HSE06 + SOC gives the Al0.0625Ga0.9375P/In0.1875Ga0.8125As0.375P0.625 interface, strained to GaP (001) a conduction band offset (In0.1875Ga0.8125As0.375P0.625 relative to Al0.0625Ga0.9375P) of -0.0167 eV, a valence band offset (Al0.0625Ga0.9375P relative to In0.1875Ga0.8125As0.375P0.625) of -0.444 eV, a computed Eg(Al0.0625Ga0.9375P) of 2.22 eV and a computed Eg(In0.1875Ga0.8125As0.375P0.625) of 1.76 eV.
HSE06 + SOC predicts that In0.8125Al0.1875As/Al0.75Ga0.25Sb on InAs(001) has a conduction band offset (Al0.75Ga0.25Sb relative to In0.8125Al0.1875As) of 1.12 eV, a valence band offset (In0.8125Al0.1875As relative to Al0.75Ga0.25Sb) of -0.394 eV, a computed Eg(In0.8125Al0.1875As) of 0.589 eV and a computed Eg(Al0.75Ga0.25Sb) of 1.31 eV.
HSE06 + SOC gives the Al0.5Ga0.5As/GaAs interface, strained to GaAs (110) a conduction band offset (GaAs relative to Al0.5Ga0.5As) of -0.353 eV, a valence band offset (Al0.5Ga0.5As relative to GaAs) of -0.285 eV, a computed Eg(Al0.5Ga0.5As) of 1.94 eV and a computed Eg(GaAs) of 1.30 eV. When the interface of GaAs with Ga0.5Al0.5As is measured, the valence band offset is 210 meV (GaAs's edge is the higher, deduced from modulation-doped p-channel heterojunction).
HSE06 + SOC gives Si0.34375Ge0.65625/Si0.125Ge0.875 on Si0.25Ge0.75(001) a conduction band offset (Si0.125Ge0.875 relative to Si0.34375Ge0.65625) of 0.158 eV, a valence band offset (Si0.34375Ge0.65625 relative to Si0.125Ge0.875) of -0.188 eV, a computed Eg(Si0.34375Ge0.65625) of 0.886 eV and a computed Eg(Si0.125Ge0.875) of 0.856 eV.
HSE06 + SOC predicts that the Al0.1875Ga0.8125N/Al0.0625Ga0.9375N interface, strained to Al0.1875Ga0.8125N (10−10) has a conduction band offset (Al0.0625Ga0.9375N relative to Al0.1875Ga0.8125N) of -0.128 eV, a computed Eg(Al0.1875Ga0.8125N) of 3.62 eV and a computed Eg(Al0.0625Ga0.9375N) of 3.41 eV.
HSE06 + SOC predicts that Ge/Si0.21875Ge0.78125 on Si(110) has a conduction band offset (Si0.21875Ge0.78125 relative to Ge) of -0.0224 eV, a valence band offset (Ge relative to Si0.21875Ge0.78125) of 0.251 eV, a computed Eg(Ge) of 0.173 eV and a computed Eg(Si0.21875Ge0.78125) of 0.402 eV.
HSE06 + SOC predicts that the In0.5Ga0.5As0.5Sb0.5/In0.5Al0.5As0.5Sb0.5 interface, strained to InAs (001) has a conduction band offset (In0.5Al0.5As0.5Sb0.5 relative to In0.5Ga0.5As0.5Sb0.5) of 0.458 eV, a valence band offset (In0.5Ga0.5As0.5Sb0.5 relative to In0.5Al0.5As0.5Sb0.5) of 0.222 eV, a computed Eg(In0.5Ga0.5As0.5Sb0.5) of 0.362 eV and a computed Eg(In0.5Al0.5As0.5Sb0.5) of 1.04 eV.
HSE06 + SOC gives the GaAs/Al0.5625Ga0.4375As0.625P0.375 interface, strained to GaAs (001) a conduction band offset (Al0.5625Ga0.4375As0.625P0.375 relative to GaAs) of 0.141 eV, a valence band offset (GaAs relative to Al0.5625Ga0.4375As0.625P0.375) of 0.448 eV, a computed Eg(GaAs) of 1.30 eV and a computed Eg(Al0.5625Ga0.4375As0.625P0.375) of 1.89 eV.
HSE06 + SOC predicts that In0.1875Al0.625Ga0.1875As/GaAs0.9375P0.0625 on GaAs(001) has a conduction band offset (GaAs0.9375P0.0625 relative to In0.1875Al0.625Ga0.1875As) of -0.213 eV, a valence band offset (In0.1875Al0.625Ga0.1875As relative to GaAs0.9375P0.0625) of -0.264 eV, a computed Eg(In0.1875Al0.625Ga0.1875As) of 1.83 eV and a computed Eg(GaAs0.9375P0.0625) of 1.35 eV.
a dielectric-dependent hybrid + SOC gives BaTiO3/BaSnO3 on Sr0.5Ca0.5ZrO3(001) (remark: this method failed a lab check: barrier for electrons) a conduction band offset (BaSnO3 relative to BaTiO3) of -0.518 eV.
HSE06 + SOC predicts that Ge/Si0.3125Ge0.5625Sn0.125 on Ge0.875Sn0.125(001) has a conduction band offset (Si0.3125Ge0.5625Sn0.125 relative to Ge) of 0.0745 eV, a valence band offset (Ge relative to Si0.3125Ge0.5625Sn0.125) of 0.161 eV, a computed Eg(Ge) of 0.401 eV and a computed Eg(Si0.3125Ge0.5625Sn0.125) of 0.637 eV.
HSE06 + SOC gives the Si0.0625Ge0.9375/Si0.875Sn0.125 interface, strained to Si (001) a conduction band offset (Si0.875Sn0.125 relative to Si0.0625Ge0.9375) of -0.390 eV, a valence band offset (Si0.0625Ge0.9375 relative to Si0.875Sn0.125) of 0.491 eV, a computed Eg(Si0.0625Ge0.9375) of 0.498 eV and a computed Eg(Si0.875Sn0.125) of 0.600 eV.
a dielectric-dependent hybrid + SOC gives the BaSnO3/Ba0.5Sr0.5ZrO3 interface, strained to SrZr0.5Sn0.5O3 (001) (remark: this method failed a lab check: barrier for electrons) a conduction band offset (Ba0.5Sr0.5ZrO3 relative to BaSnO3) of 2.40 eV.
HSE06 + SOC gives Si0.59375Ge0.34375Sn0.0625/Si0.65625Ge0.34375 on Si0.8125Ge0.1875(001) a conduction band offset (Si0.65625Ge0.34375 relative to Si0.59375Ge0.34375Sn0.0625) of 0.00948 eV, a valence band offset (Si0.59375Ge0.34375Sn0.0625 relative to Si0.65625Ge0.34375) of 0.205 eV, a computed Eg(Si0.59375Ge0.34375Sn0.0625) of 0.753 eV and a computed Eg(Si0.65625Ge0.34375) of 0.967 eV.
HSE06 + SOC gives the In0.8125Al0.0625Ga0.125Sb/In0.8125Al0.0625Ga0.125As0.4375Sb0.5625 interface, strained to In0.8125Al0.0625Ga0.125As0.4375Sb0.5625 (001) a conduction band offset (In0.8125Al0.0625Ga0.125As0.4375Sb0.5625 relative to In0.8125Al0.0625Ga0.125Sb) of -0.373 eV, a valence band offset (In0.8125Al0.0625Ga0.125Sb relative to In0.8125Al0.0625Ga0.125As0.4375Sb0.5625) of 0.317 eV, a computed Eg(In0.8125Al0.0625Ga0.125Sb) of 0.232 eV and a computed Eg(In0.8125Al0.0625Ga0.125As0.4375Sb0.5625) of 0.175 eV.
HSE06 + SOC predicts that the AlAs0.375P0.625/Al0.375Ga0.625As0.8125P0.1875 interface, strained to AlAs0.375P0.625 (001) has a conduction band offset (Al0.375Ga0.625As0.8125P0.1875 relative to AlAs0.375P0.625) of 0.387 eV, a valence band offset (AlAs0.375P0.625 relative to Al0.375Ga0.625As0.8125P0.1875) of -0.649 eV, a computed Eg(AlAs0.375P0.625) of 2.08 eV and a computed Eg(Al0.375Ga0.625As0.8125P0.1875) of 1.82 eV.
HSE06 + SOC gives the Ge/Si interface, strained to Si0.5Ge0.5 (001) a conduction band offset (Si relative to Ge) of -0.674 eV, a valence band offset (Ge relative to Si) of 0.785 eV, a computed Eg(Ge) of 0.681 eV and a computed Eg(Si) of 0.793 eV. When the interface of Ge with Si is measured, the conduction band offset is 0.15 eV (in size, n-n heterojunction, mostly alloyed junctions, I-V and C-V). When the interface of Si with Ge is measured, the valence band offset is 0.4 eV (Ge's edge is the higher, (111) face, thin Si overlayer on (111) Ge, probably not pseudomorphic, photoemission spectroscopy).
HSE06 + SOC predicts that the Ge/GaAs0.875P0.125 interface, strained to AlAs (110) (remark: this method failed a lab check: barrier for electrons) has a conduction band offset (GaAs0.875P0.125 relative to Ge) of 0.0567 eV.
HSE06 + SOC predicts that Si0.09375Ge0.78125Sn0.125/Si0.15625Ge0.84375 on Si0.34375Ge0.65625(001) has a conduction band offset (Si0.15625Ge0.84375 relative to Si0.09375Ge0.78125Sn0.125) of 0.0720 eV, a valence band offset (Si0.09375Ge0.78125Sn0.125 relative to Si0.15625Ge0.84375) of 0.354 eV, a computed Eg(Si0.09375Ge0.78125Sn0.125) of 0.443 eV and a computed Eg(Si0.15625Ge0.84375) of 0.869 eV.
HSE06 + SOC gives the Cd0.4375Mg0.5625S/Zn0.5625Mg0.4375S0.5625Se0.4375 interface, strained to GaAs (001) a conduction band offset (Zn0.5625Mg0.4375S0.5625Se0.4375 relative to Cd0.4375Mg0.5625S) of 0.400 eV, a valence band offset (Cd0.4375Mg0.5625S relative to Zn0.5625Mg0.4375S0.5625Se0.4375) of -0.483 eV, a computed Eg(Cd0.4375Mg0.5625S) of 3.26 eV and a computed Eg(Zn0.5625Mg0.4375S0.5625Se0.4375) of 3.17 eV.
HSE06 + SOC gives the In0.6875Al0.0625Ga0.25As/InAs0.4375P0.5625 interface, strained to InP (001) a conduction band offset (InAs0.4375P0.5625 relative to In0.6875Al0.0625Ga0.25As) of 0.114 eV, a valence band offset (In0.6875Al0.0625Ga0.25As relative to InAs0.4375P0.5625) of 0.183 eV, a computed Eg(In0.6875Al0.0625Ga0.25As) of 0.600 eV and a computed Eg(InAs0.4375P0.5625) of 0.896 eV.
HSE06 + SOC predicts that In0.5625Al0.25Ga0.1875As/In0.0625Ga0.9375As0.5625Sb0.4375 on InP(001) has a conduction band offset (In0.0625Ga0.9375As0.5625Sb0.4375 relative to In0.5625Al0.25Ga0.1875As) of 0.167 eV, a valence band offset (In0.5625Al0.25Ga0.1875As relative to In0.0625Ga0.9375As0.5625Sb0.4375) of -0.500 eV, a computed Eg(In0.5625Al0.25Ga0.1875As) of 0.981 eV and a computed Eg(In0.0625Ga0.9375As0.5625Sb0.4375) of 0.648 eV.
HSE06 + SOC gives the GaSb/Cd0.8125Mg0.1875Se interface, strained to GaSb (110) (remark: this method failed a lab check: barrier for electrons) a conduction band offset (Cd0.8125Mg0.1875Se relative to GaSb) of -0.515 eV.
a dielectric-dependent hybrid + SOC predicts that the Na0.5Ag0.5TaO3/Ba0.5Sr0.5TiO3 interface, strained to Sr0.5Pb0.5TiO3 (001) (remark: this method failed a lab check: barrier for electrons) has a conduction band offset (Ba0.5Sr0.5TiO3 relative to Na0.5Ag0.5TaO3) of -0.360 eV.
a dielectric-dependent hybrid + SOC predicts that the β-Al0.5In0.5GaO3/β-In0.25Ga1.75O3 interface, strained to β-In0.25Ga1.75O3 (010) has a conduction band offset (β-In0.25Ga1.75O3 relative to β-Al0.5In0.5GaO3) of -0.157 eV, a computed Eg(β-Al0.5In0.5GaO3) of 4.69 eV and a computed Eg(β-In0.25Ga1.75O3) of 4.75 eV.
HSE06 + SOC predicts that the AlAs0.625Sb0.375/In0.5625Al0.4375As interface, strained to AlAs0.9375Sb0.0625 (001) has a conduction band offset (In0.5625Al0.4375As relative to AlAs0.625Sb0.375) of -0.151 eV, a valence band offset (AlAs0.625Sb0.375 relative to In0.5625Al0.4375As) of 0.187 eV, a computed Eg(AlAs0.625Sb0.375) of 1.32 eV and a computed Eg(In0.5625Al0.4375As) of 1.35 eV.
HSE06 + SOC predicts that InAs/Al0.1875Ga0.8125Sb on AlSb(001) has a conduction band offset (Al0.1875Ga0.8125Sb relative to InAs) of 0.959 eV, a valence band offset (InAs relative to Al0.1875Ga0.8125Sb) of -0.444 eV, a computed Eg(InAs) of 0.175 eV and a computed Eg(Al0.1875Ga0.8125Sb) of 0.691 eV.
HSE06 + SOC gives the Si0.96875Sn0.03125/Si0.21875Ge0.78125 interface, strained to Si (001) a conduction band offset (Si0.21875Ge0.78125 relative to Si0.96875Sn0.03125) of 0.299 eV, a valence band offset (Si0.96875Sn0.03125 relative to Si0.21875Ge0.78125) of -0.680 eV, a computed Eg(Si0.96875Sn0.03125) of 0.971 eV and a computed Eg(Si0.21875Ge0.78125) of 0.590 eV.
HSE06 + SOC gives the In0.0625Al0.875Ga0.0625N/Al0.6875Ga0.3125N interface, strained to AlN (0001) a conduction band offset (Al0.6875Ga0.3125N relative to In0.0625Al0.875Ga0.0625N) of 0.00617 eV, a computed Eg(In0.0625Al0.875Ga0.0625N) of 4.84 eV and a computed Eg(Al0.6875Ga0.3125N) of 4.80 eV.
HSE06 + SOC gives the Ge0.875Sn0.125/Si0.1875Ge0.8125 interface, strained to Ge (001) a conduction band offset (Si0.1875Ge0.8125 relative to Ge0.875Sn0.125) of 0.0702 eV, a valence band offset (Ge0.875Sn0.125 relative to Si0.1875Ge0.8125) of 0.370 eV and a computed Eg(Si0.1875Ge0.8125) of 0.824 eV.
a dielectric-dependent hybrid + SOC gives β-Al1.5In0.5O3/β-In0.25Ga1.75O3 on β-Ga2O3(010) a conduction band offset (β-In0.25Ga1.75O3 relative to β-Al1.5In0.5O3) of -1.07 eV, a computed Eg(β-Al1.5In0.5O3) of 6.08 eV and a computed Eg(β-In0.25Ga1.75O3) of 4.85 eV.
HSE06 + SOC gives Al0.3125Ga0.6875As0.75P0.25/In0.25Ga0.75As on GaAs(001) a conduction band offset (In0.25Ga0.75As relative to Al0.3125Ga0.6875As0.75P0.25) of -0.568 eV, a valence band offset (Al0.3125Ga0.6875As0.75P0.25 relative to In0.25Ga0.75As) of -0.362 eV, a computed Eg(Al0.3125Ga0.6875As0.75P0.25) of 1.88 eV and a computed Eg(In0.25Ga0.75As) of 0.950 eV.